According to BEEF-vdW, the (11-20) surface plane of hexagonal TiNbMo2N4 [P-6m2] (7.1 Å slab) has a density of states within about 0.2 eV of the Fermi level of 0.553 states/eV per atom.